First-principles data

* Sr2Mn2OTe2F2 in I4/mmm, at the lattice parameters of Sr2Mn2OSe2F2: HSE06 theoretical E_g (direct) 2.496 eV, largest local spin magnetic moment μ_spin 4.186 Bohr magnetons
* NiAuSn in I4/mmm: r2SCAN+rVV10 DOS near E_F (about ±0.2 eV) 0.631 states/eV per atom
* Ca3PBr3 in Pm-3m: PET-OMAD-S (machine-learned potential) (remark: without LO-TO splitting) highest optical phonon frequency at Γ 222 1/cm
* WPtCuZn in F-43m: LDA DOS near E_F (about ±0.2 eV) 0.837 states/eV per atom, ⟨v_F⟩ 3.160 10⁵ m/s
* TaRe2S5Se in P3m1: BEEF-vdW DOS near E_F (about ±0.2 eV) 0.788 states/eV per atom, spin polarization ratio near the Fermi energy 22.01 %, largest local spin magnetic moment μ_spin 0.535 Bohr magnetons
* Ge4SSeTe2 in R-3m, pressurized to 1.5 GPa: B3PW91 theoretical bandgap energy 0.70 eV
* SrSnPbTe3 in Imm2: SCAN+rVV10 volume 34.5 Å³ per atom
* CoInO4 in P21/c: LDA DOS near E_F (about ±0.4 eV) 0.600 states/eV per atom, spin polarization ratio near the Fermi energy -48.73 %, largest local spin magnetic moment μ_spin 0.976 Bohr magnetons
* ZnHg5Te6 in I222: rVV10 DOS near E_F (about ±0.4 eV) 0.094 states/eV per atom
* Na5LiO6 in Cm: r2SCAN+D3(BJ) (remark: doubtful: it includes the strain energy of another functional's geometry) alloy formation enthalpy from the C2/m parent compounds LiO and NaO 9.730 meV atom⁻¹
* Cd2Al2Se3Te2 in P-3m1: SCAN (remark: doubtful: it includes the strain energy of another functional's geometry) formation energy per atom -0.64 eV/atom
* zinc-blende BeTe: r²SCAN volume 22.6 Å³ per atom